Computed values

We ran rev-vdW-DF2 on SiH3SiH2 on the Si-terminated tetragonal WSi2(112) surface at an initial Br coverage of 6.4 atoms/nm² (supercell area of 1.24 nm²) (remark: the surface itself rearranges; an adsorbed state may be short-lived; the layer has a lower arrangement that the search missed) and found that its shortest bond from adsorbate Si to surface W is 2.59 Å, its shortest bond from adsorbate Si to surface Si is 2.60 Å, its shortest bond from adsorbate H to surface Si is 1.69 Å, its longest Si-H bond length within the adsorbate is 1.68 Å and its Si-Si bond length within the adsorbate is 2.39 Å.